Calculated properties

Q: What does MACE-MPA-0 (machine-learned potential) give for magnesium yttrium zirconium nitride (MgY2ZrN4) (I-42m)?
A: The elastic constant C44 is 50.48 GPa, the ν_H is 0.344, the polycrystalline longitudinal sound velocity is 6.009 km/s, the v_t (polycrystal) is 2.933 km/s and the Debye temperature Θ_D from the average sound velocity is 384.6 K.

Task: estimate the PET-OMat-S+D3(BJ) (machine-learned potential) result for ordered Mg0.125Cd0.25Zn0.625S (P3m1).
Answer: elastic constant C44 20.83 GPa, ν_H 0.337, polycrystalline longitudinal sound velocity 4.993 km/s, v_t (polycrystal) 2.475 km/s and Debye temperature Θ_D from the average sound velocity 299.0 K